Computed values

- reaction Ru(dmbd)(CO)3* → Ru(dmbd)(CO)2* + CO* on Al/Ru-terminated RuAl(110), dmbd: 2,3-dimethylbutadiene: rev-vdW-DF2 length of the breaking Ru-C bond in the transition state 2.44 Å, modulus of the imaginary harmonic frequency of the transition structure on a rigid slab 154 cm-1, net Bader charge of the adsorbate at the transition state -1.95 e, zero-point energy contribution to the forward activation barrier -0.02 eV
- wurtzite gallium mononitride [#186], complex formed by manganese at the gallium position and a vacancy on the gallium sublattice (Mn_Ga–V_Ga), charge -3, spin 2, about Cs symmetry, nucleus: Ga with 4 N at 1.87 to 1.97 Å, 3.14 Å from the atom with the most spin, mean of 2 alike: PBEsol on HSE06 geometries (remark: may be spin-contaminated) ⁶⁹Ga quadrupole coupling constant -20.7 MHz, Voronoi atomic spin population ρ 0.021 electrons
- single In adatom at a close-packed step of W(110): PBEsol ΔE(terrace → step foot) -0.714 eV
- rhombohedral bismuth triselenide, aluminum in an interstitial position (Al_i): r2SCAN+rVV10 Bader charge of the Al atom in charge state +3 2.26 e
- a-InGaO (In:Ga = 1:5), O atom (bonded to 3 Ga; 2.26 Å from the defect) at an O vacancy (charge +2; the missing O was bonded to 1 In and 2 Ga; nearest metals In at 1.9 Å, Ga at 2.0 Å, Ga at 2.6 Å, Ga at 2.7 Å and In at 3.3 Å): HSE06 on r2SCAN geometries (remark: such values missed their lab check; a learned potential made the glass; includes a lasting rearrangement of the glass) ¹⁷O quadrupole coupling C_Q (eQV_zz/h) 6.42 MHz
- amorphous Ga-Zn oxide (Ga:Zn = 2:1), O atom (bonded to 1 Ga and 2 Zn; 2.77 Å from the defect) at an O vacancy (charge +2; the missing O was bonded to 3 Ga; nearest metals Ga at 2.3 Å, Ga at 2.4 Å, Ga at 2.7 Å, Zn at 2.9 Å and Ga at 3.1 Å): r²SCAN (remark: such values missed their lab check; a learned potential made the glass; includes a lasting rearrangement of the glass) ¹⁷O quadrupole coupling C_Q (eQV_zz/h) 4.68 MHz, quadrupolar asymmetry parameter η_Q 0.06
- 4H-carborundum, complex formed by nitrogen at the carbon position and nitrogen in an interstitial position (N_C–N_i), quasi-cubic C site, spin moment 0 μB in charge state +2 and 1 μB in charge state +1: HISS (remark: the pair isn't bound at some charges; this method missed its lab check) charge-state transition level (2+/+) referenced to the VBM 0.61 eV, charge-state transition level (2+/+) under the CBM 3.08 eV
- α-antimony tritelluride, strontium at the antimony position (Sr_Sb): HSE06 + a hydrogenic model with r2SCAN's band mass (remark: an unsure finite-size correction; spin-orbit coupling matters here, and is left out; this method missed its lab check) charge-state transition level (0/-) referenced to the VBM 0.00 eV, charge-state transition level (0/-) under the CBM 0.47 eV
- aqueous cleavage of the Si-O bond of Si(OH)3-OB(OH)2 (a cluster model of borosilicate glass) by HO2⁻ (keeping its O-O bond), explicit solvation by 3 further H2O, 1 mol dm⁻³ etchant, by an associative mechanism: PBE0-D3(BJ)/SMD//B3LYP-D4 (remark: this method missed its lab check) complexation free energy at 25 °C (reactant complex minus separated reactants) -25.5 kJ/mol, ΔG_TS1 relative to the sum of the isolated reactants (Si–O bond making, T = 25 °C) 14.3 kJ/mol, free energy of the adduct intermediate relative to the isolated reactants at 25 °C -0.9 kJ/mol, Gibbs energy of the Si–O cleavage/H-transfer transition state TS2 at 25 °C relative to the reactants at infinite separation 34.5 kJ/mol, relative Gibbs energy of the post-reaction complex (25 °C, separated reactants as zero) -2.8 kJ/mol
- cubic (zinc blende) Al0.75Sc0.25N with 4.17% cation substitution by Hf and 4.17% anion substitution by C, unstressed, disorder represented by a single Al34Sc12Hf2C2N46 quasirandom cell: r2SCAN+rVV10 (remark: not checked against measurements) a 4.522 Å
- HfO2/SiO2 on a (110)-oriented silicon substrate, O vacancy (charge +2; 0.6 Å into the amorphous SiO2 from the SiO2/HfO2 interface nearest the channel's upper face; nearest its centre are O at 1.7 Å, Hf at 2.3 Å and O at 2.5 Å) in a stack: PBEsol on HSE06 geometries (remark: atoms' shifts narrowly missed their lab check; one small model of the interface; includes a wider rearrangement of the stack) defect-induced Si 2p BE shift in the initial-state approximation (one atom, 2.8 Å from the defect center) 0.99 eV, defect-induced O 1s BE shift in the initial-state approximation (one atom, 2.8 Å from the defect center) 0.46 eV, defect-induced Si 2p BE shift in the initial-state approximation (one atom, 3.1 Å from the defect center) 0.49 eV, change in O 1s binding energy on introducing the defect (initial-state model, single-atom value, 3rd highest among 3 kinds of site 3.2 Å from the defect centre) 0.25 eV, initial-state contribution to the defect-induced O 1s binding-energy shift ΔE_B of an individual atom 3.2 Å from the defect center (algebraically 2nd highest of 3 distinct shifts at that distance) 0.50 eV, defect-induced ΔE_B(O 1s) (initial state, one atom 3.2 Å from the defect center, highest of 3 distinct values there) 0.74 eV
- m-hafnium dioxide, silver at the hafnium position (Ag_Hf), charge -2, spin 1/2, about C1 symmetry, nucleus: O with 3 Hf at 2.08 to 2.20 Å and 1 Ag at 2.13 Å, 2.13 Å from the atom with the most spin: HSE06 isotropic hyperfine parameter a for ¹⁷O -38.1 MHz, ¹⁷O anisotropic HFCC A_aniso (A∥ = A_iso + 2A_aniso) -12.8 MHz, ¹⁷O nuclear quadrupole coupling e²Qq/h -1.31 MHz, electric field gradient asymmetry parameter 0.22, Voronoi atomic spin population ρ 0.072 electrons, s-projected spin magnetization within the atom's PAW sphere 0.005 electrons
- a-InGaZnO (In:Ga:Zn = 2:1:3), mean spectrum of 8 random O atoms, sample 6, generated by quenching, no defect introduced, smeared by 1 eV, energy axis anchored to the peak position measured for ZnO: r2SCAN with a full core hole (remark: such values missed their lab check; a learned potential made the glass) O K-edge absorption onset at a cross section of 0.25 Mb 531.82 eV, O K-edge XAS intensity-weighted average energy (IWAE, 528–548 eV) 538.39 eV, O K-edge XAS peak position (1st of 2 peaks) 534.2 eV, O K-edge absorption peak energy (2nd of 2 peaks) 538.3 eV
- cubic platinum [#225], under uniaxial tension along [111], all other stress components relaxed: r²SCAN (remark: not checked against measurements; a lower, probably false magnetic state was set aside; sensitive to the electronic smearing; in r2SCAN an instability sets in before the peak) engineering strain corresponding to the ideal tensile strength 25 %
- H2* dissociation to 2 H* on CH2CHCH2/Ir(211) at a coverage of 1.8 CH2CHCH2/nm², lateral cell area: 1.09 nm²: optB88-vdW//rev-vdW-DF2 (remark: the same calculation in rev-vdW-DF2 missed its lab check on clean surfaces' barriers; the saddle is mainly another motion than the bond's breaking; the clean surface's value is doubtful) E_TS(covered) − E_TS(clean), both relative to the gas phase 0.07 eV
- Nb4N3 [I4/mmm], Mn migration by the vacancy mechanism, on Nb's site, paired with a vacancy of Nb: RPBE on r2SCAN geometries (remark: not checked against measurements) solute–vacancy binding enthalpy at 0 K (positive when the pair is bound) 0.02 eV
- a-InZnO (In:Zn = 1:2), O atom (bonded to 1 In and 3 Zn; 2.56 Å from the defect) at an O vacancy with one H 3.9 Å away (charge -1; as H on metal; the missing O was bonded to 1 In and 3 Zn; the metals nearest to the vacant site are In at 1.7 Å, Zn at 1.8 Å, In at 2.4 Å, In at 2.5 Å and Zn at 3.2 Å): r²SCAN (remark: such values missed their lab check; a learned potential made the glass; it may ionize in a larger cell; metals trap two of the electrons, and in HSE06 such forms are almost never as stable as charge +1; includes a lasting rearrangement of the glass) ¹⁷O quadrupole coupling C_Q (eQV_zz/h) -1.07 MHz, quadrupolar asymmetry parameter η_Q 0.56
- InGaZnO4 (amorphous, OH coverage 6.9 nm⁻²), reaction O-H* + Zr(NEtMe)4 → O-Zr(NEtMe)3* + HNEtMe (first ligand exchange), lateral cell size 1.16 nm²: rev-vdW-DF2//r2SCAN+rVV10 (remark: not checked against measurements; one patch of a glass that a learned potential made) reaction energy ΔE at the best site sampled, with reactants and products at infinite separation -2.10 eV
- hexagonal titanium [#194], free-standing [0001] NW (diameter 0.58 nm), 7 atoms per unit cell: r²SCAN (remark: partly reconstructed from the ideal cut; a lower magnetic state may have been missed; magnetic here, unlike the bulk, perhaps spuriously) calculated energy gap 0.14 eV; vs lab value: undoped Ti (hexagonal): band gap = 0 eV (a metal, no gap)
- baddeleyite (zirconium oxide), complex formed by aluminum at the zirconium position and tantalum at the zirconium position (Al_Zr–Ta_Zr), charge +1, spin 1/2, about C1 symmetry, nucleus: Zr with 7 O at 2.04 to 2.31 Å, 2.31 Å from the atom with the most spin: DD-PBE0 on HSE06 geometries (remark: a lower, rearranged state exists) quadrupolar coupling constant of ⁹¹Zr -36.8 MHz, Voronoi atomic spin population ρ -0.012 electrons
- 5-atom molybdenum nucleus on the clean monoclinic WO3(001) surface, unreacted adsorbed state: r2SCAN+rVV10 (remark: this method missed its lab check; the flat form isn't level) E_upright/heaped − E_flat -1.24 eV
- the reaction TiF4* → TiF3* + F* on Al-terminated Al3Ti(110) precovered with 5.7 C2H5 per nm², 1.4 nm² cell: RPBE//rev-vdW-DF2 (remark: the barrier may be too high, as the path starts above the reactants' lowest state; the saddle has no imaginary mode on a rigid slab; the layer rearranges into a higher form than its reference, and a lower one may exist) E_TS(covered) − E_TS(clean), both relative to the gas phase 2.46 eV
- gaseous IrCp(NH3), name: ammine(cyclopentadienyl)iridium: binary-encounter-Bethe (BEB) theory on Hartree-Fock orbitals with an ωB97M-V threshold (remark: not checked against measurements) Maxwell-averaged electron ionisation rate coefficient ⟨σv⟩ at T_e = 2 eV 2.6e-15 m³/s
- ZrSi2 [Cmcm], cleavage on the (001) plane, C49 structure, axes c < a < b, cut between atomic planes 1.83 Å apart, with Zr and Si outermost on both sides: r²SCAN unrelaxed separation energy at an opening displacement of 0.15 Å 0.119 J/m², unrelaxed separation energy at an opening displacement of 0.3 Å 0.419 J/m², unrelaxed separation energy at an opening displacement of 0.45 Å 0.827 J/m², unrelaxed separation energy at an opening displacement of 0.55 Å 1.127 J/m², unrelaxed separation energy at an opening displacement of 0.6 Å 1.278 J/m², unrelaxed separation energy at an opening displacement of 0.8 Å 1.838 J/m²
- entrance-channel complex of the gas-phase ScBr3 + SiH2I2 → ScBr2I + SiH2BrI exchange reaction, spin multiplicity 1: r2SCAN-D4//ωB97X-D3(BJ) (remark: not checked against measurements) enthalpy relative to the separated reactants at 298 K -67.6 kJ/mol
- Si2H6 adsorbed on Si-terminated NbSi2(10-12) precovered with 3.9 N(CH3)2 per nm², 1.53 nm² cell: RPBE//rev-vdW-DF2 (remark: a rough estimate, and no saddle) penetration energy of the molecule through the preadsorbed layer vs. gas phase 1.28 eV
- α-cristobalite SiO2(101) surface with 4.9 single silanol groups per nm², band of the O-H stretch of OH bonded to Si (one mode per cell) at the reacting site after the step O-HfI3* + H → O-HfI2* + HI (earlier: HfI4 binds at O-H and loses I as HI), A_cell = 1.6 nm²: r2SCAN+rVV10 (remark: not checked against measurements; the product may have lower forms) infrared intensity I_⊥ (per cell, field perpendicular to the surface plane) 42 km/mol
- gas-phase reaction Hf(CH3O)(MeCp)2(CH3) + cyclo[CH2SiH2CH2SiH2] → Hf(CH2SiH2CH2SiH2(cyclo[CHCHCHCHC(CH3)]))(CH3O)(MeCp)(CH3), second reactant: a molecular model of a carbosilane ring of two Si; surface modeled: a low-k organosilicate: transition-state theory with Eckart tunneling on r2SCAN-D4//ωB97X-D3(BJ) (remark: not checked against measurements; another of the model's groups binds in the highest saddle, which may lie too low) log₁₀ of the rate coefficient in cm³ molecule⁻¹ s⁻¹ at 100 °C in the high-pressure limit -43.6, log₁₀ of the rate coefficient in cm³ molecule⁻¹ s⁻¹ at 200 °C in the high-pressure limit -37.7, log₁₀ of the rate coefficient in cm³ molecule⁻¹ s⁻¹ at 300 °C in the high-pressure limit -33.9, log₁₀ of the rate coefficient in cm³ molecule⁻¹ s⁻¹ at 400 °C in the high-pressure limit -31.2
- amorphous Si3N4 with 4.3 F and 4.3 NH per nm², etch step H(g) → H (on the site's neighbour N), with none of the surface's bonds parted (the first reaction of H• near the Si-N back bond (to *NH) of (*N)2(*NH)SiF), near the site: one N that starts bonded to H at 1.01, Si at 1.69 and Si at 1.71 Å, 1.16 nm² cell: RPBE//r2SCAN+rVV10 (remark: r2SCAN+rVV10 missed its lab check on barriers; another bond may react more easily; its edge-sharing tetrahedra may be unusually reactive; one patch of a glass that a learned potential made; one site of one small amorphous model; semilocal DFT tends to lower or remove radicals' barriers; the surface is metastable, as it has a lower form) E(TS) − E(adsorbed reactants) 0.60 eV, saddle-point energy relative to the separated-reactant asymptote 0.73 eV, activation energy of the reverse reaction 1.33 eV, overall energy barrier (largest rise from any state to a later one) 0.73 eV
- Al substituting for Cu at the coincidence interface of Al-terminated θ-CuAl2(001) with N-terminated WC-type TaN(0001), interface supercell with 3:15 surface cells, twist 15°, TaN strain components 0.1% and -3.7%, 1 antisite atom per 1.08 nm²: r²SCAN (remark: not checked against measurements; an idealized interface, with no sites tried inside the TaN; the conductor would break within itself first; the fracture surfaces are metastable) free-surface segregation energy of an antisite atom from a substitutional site in bulk CuAl2 to the CuAl2 fracture surface (negative if bound) -0.79 eV
- Y-doped GaAs (F-43m, 6.25% of Ga sites substituted, 1.4×10²¹ cm⁻³), periodic neutral impurities, r2SCAN lattice of the undoped host: r²SCAN (remark: not checked against measurements) calculated energy gap change attributable purely to doping-induced lattice strain -0.240 eV
- aqueous conversion of [Ti(C6H6O7)(OH)(H2O)2] (octahedral, doublet, ligand bound by 1 alcohol OH and 2 carboxyl O, protonated at carboxyl O and coordinated alcohol O) to [Ti(C6H5O7)(H2O)4] (pentagonal bipyramidal, doublet, ligand bound by 1 alcohol O and 2 carboxyl O, protonated at carboxyl O), balanced by liquid water; ligand, in any protonation state: citrate: ωB97M-V/SMD//B3LYP-D4 with 12 explicit outer waters and a learned potential's vibrations (remark: not checked against measurements; unsure by about 10 kJ/mol) standard Gibbs energy difference (products − reactants) at 25 °C 6.0 kJ/mol